Task: estimate the r2SCAN+rVV10 result for RbK2SeF (space group P4/mmm).
Answer: mean Bader charge (Rb) 0.79 e, mean Bader charge (K) 0.82 e, mean Bader charge (Se) -1.55 e and mean Bader charge (F) -0.87 e

Task: estimate the r2SCAN+rVV10 result for RaInSb (space group Pnma).
Answer: formation energy -0.8 eV/atom

Task: estimate the r2SCAN+rVV10 result for AgBiGeTe3 (space group Imm2).
Answer: mean Bader basin volume (Ag) 21.3 Å³, mean Bader basin volume (Bi) 26.1 Å³, mean Bader basin volume (Ge) 20.6 Å³ and mean Bader basin volume (Te) 33.8 Å³

Task: estimate the DFT (r2SCAN) result for Hf2Fe3Al (space group P63/mmc).
Answer: nearest neighbours (Fe–Fe) 2.43 Å, nearest neighbours (Fe–Al) 2.53 Å and nearest neighbours (Hf–Fe) 2.93 Å

Q: What does r2SCAN+rVV10 give for C8H12Cu2O8P2 (space group P21/c)?
A: The energy above hull is 118 meV/atom, the cohesive energy is 4.76 eV/atom and the density is 2.41 g/cm³.

Q: What does r2SCAN+rVV10 give for ZnGa2Cl6 (space group C2/c)?
A: The nearest neighbours (Ga–Cl) is 2.15 Å and the nearest neighbours (Zn–Cl) is 2.29 Å.

Task: estimate the DFT (r2SCAN) result for MgTeO4 (space group Pbcn).
Answer: nearest neighbours (Te–O) 1.84 Å and nearest neighbours (Mg–O) 2.11 Å

Task: estimate the DFT (r2SCAN) result for ZrTa2 (space group Fd-3m).
Answer: mean Bader charge (Zr) 1.26 e and mean Bader charge (Ta) -0.63 e

Task: estimate the r2SCAN+rVV10 result for InTeS (space group P21/c).
Answer: bulk over shear modulus 2.32, longitudinal sound speed 3.27 km/s, transverse sound speed 1.71 km/s, mean sound speed 1.91 km/s, Debye temperature 188 K and minimum lattice thermal conductivity 0.41 W/(m K)

Task: estimate the DFT (r2SCAN) result for Fe5Pt4 (space group I4/mmm).
Answer: volume 14 Å³/atom

Q: What does r2SCAN+rVV10 give for Hg2SeS (space group P3m1)?
A: The absorption of a small sphere in water (400 to 700 nm) is 7.3 μm²/μm³ and the absorption of a small sphere in water (700 to 1350 nm) is 2.8 μm²/μm³.

Task: estimate the r2SCAN+rVV10 result for Cs2SnS14 (space group P21/c).
Answer: electron mass (at 5° from a) 1.1 m_e, electron mass (along b) 2.5 m_e and electron mass (at 5° from the normal to the ab plane) 3.2 m_e

Q: What does DFT (r2SCAN) give for Ba2GdNbO6 (space group I4/m)?
A: The field gradient Vzz (Ba) is -5.61 ×10²¹ V/m², the field gradient's asymmetry (Ba) is 0.00, the quadrupole coupling size (Ba) is 32.0 MHz, the highest NQR line (Ba) is 16.0 MHz, the field gradient Vzz (Gd) is -0.025 ×10²¹ V/m² and the field gradient's asymmetry (Gd) is 0.00.

Task: estimate the r2SCAN+rVV10 result for Rb2BrF (space group P4/nmm).
Answer: theoretical least direct gap 4.87 eV

Task: estimate the r2SCAN+U result for CoNb2O6 (space group P42/mnm).
Answer: density 5.48 g/cm³
Experimentally, CoNb2O6 (Pbcn) has a density of 5.56 g/cm³.

Task: estimate the r2SCAN+rVV10 shifted to the HSE06 gap result for BaHoCuTe3 (space group Cmcm).
Answer: refractive index at long wavelengths 2.84, electronic permittivity 8.06, refractive index at 589 nm 3.25, birefringence at long wavelengths 0.094, birefringence at 589 nm 0.094 and onset of direct absorption at 1 per μm 1.89 eV

Task: estimate the DFT (r2SCAN) result for BaRuGe3 (space group I4mm).
Answer: volume 21 Å³/atom

Q: What does DFT (r2SCAN) give for Y2Zn6Sn3 (space group P-62m)?
A: The mean Bader charge (Y) is 1.60 e, the mean Bader charge (Zn) is -0.05 e and the mean Bader charge (Sn) is -0.97 e.

Task: estimate the r2SCAN+U result for NiTi4(PO4)6 (space group R-3).
Answer: bulk modulus 119 GPa

Task: estimate the r2SCAN+rVV10 shifted to the HSE06 gap result for Ba2MgAs2 (space group P21/c).
Answer: theoretical onset above band gap 0.07 eV, onset of direct absorption at 10 per μm 2.33 eV, direct absorption at 589 nm 1.5 per μm and efficiency of an ideal solar cell 0.5 μm thick by direct absorption 20.0 %

Q: What does r2SCAN+U give for Ca3Fe2O7 (space group Cmc21)?
A: The density is 4.16 g/cm³.

Task: estimate the DFT (r2SCAN) result for LiAgPu2S4 (space group P2/m).
Answer: electron mass (along b) 5.8 m_e, electron mass (at 13° from the normal to the ab plane) 10 m_e and electron mass (at 13° from a) 30 m_e

Task: estimate the DFT (r2SCAN) result for SrScIn2 (space group P4/mmm).
Answer: field gradient Vzz (Sr) -3.43 ×10²¹ V/m², field gradient's asymmetry (Sr) 0.00, quadrupole coupling size (Sr) 25.3 MHz, highest NQR line (Sr) 4.21 MHz, field gradient Vzz (Sc) 2.21 ×10²¹ V/m² and field gradient's asymmetry (Sc) 0.00

Task: estimate the hybrid DFT (HSE06) result for K3Na2SnBi3 (space group Ibca).
Answer: theoretical least direct gap 0.46 eV and theoretical band gap with spin-orbit coupling 0.00 eV